{"formula": "tetragonal CsBrF", "sg": "I4/mmm", "case": "(001) plane strained biaxially by -0.75%", "xc": "PBEsol", "strain energy [meV atom⁻¹]": 0.567, "average in-plane stress (tensile positive) [GPa]": -0.269}
{"formula": "monoclinic yttrium scandium aluminum nitride YSc3AlN5", "sg": "Cm", "xc": "LDA", "remark": "doubtful: it includes the strain energy of another functional's geometry", "formation energy from the elements [eV atom⁻¹]": -2.3}
{"formula": "tetragonal Ni-Cu-In compound Ni4CuIn5", "sg": "P4/m", "xc": "vdW-DF", "mean atomic volume [Å³/atom]": 17}
{"formula": "tetragonal manganese zinc oxide Mn2ZnO4", "sg": "I4_1/a", "xc": "PBEsol", "remark": "not the ground state", "net spin moment [Bohr magnetons per atom]": 1.1}
{"formula": "orthorhombic Ru2ClBr5", "sg": "Amm2", "case": "[100] axis strained uniaxially by -1%", "xc": "PBE+D3(BJ)", "lattice constant a [angstrom]": 5.736, "unit-cell edge length b [angstrom]": 11.12, "unit-cell edge length c [angstrom]": 6.335, "ρ_calc [g/cm3]": 5.236, "mean distance to the closest neighbouring atom [angstrom]": 2.447, "minimum distance from Br to its nearest neighbors [angstrom]": 2.485}
{"formula": "tetragonal hafnium tin oxide HfSnO4", "sg": "P-42_1m", "xc": "SevenNet-0 (machine-learned potential)", "mean atomic volume [Å³/atom]": 13}
{"formula": "vanadium disulfide", "case": "free-standing 2D crystal", "xc": "WC", "net spin moment [Bohr magnetons per atom]": 0.2}
{"formula": "hexagonal magnesium copper oxide MgCuO2", "sg": "P-6m2", "xc": "MACE-MPA-0 (machine-learned potential)", "relative total energy (Pm phase taken as zero) [meV atom⁻¹]": -76.55}